When the band of the rock of CH3 bonded to Si (the highest in wavenumber of 3 such; 2 modes per cell) at the reacting site after the step O-H* + SiMe3(OEt) → O-SiMe2(OEt)* + CH4 on α-cristobalite SiO₂(101) with a single-silanol density of 4.9 nm⁻² (simulation cell of 1.6 nm²) is calculated with r2SCAN+rVV10 (remark: the product may have lower forms), the share of the named motion in the band is 64 %.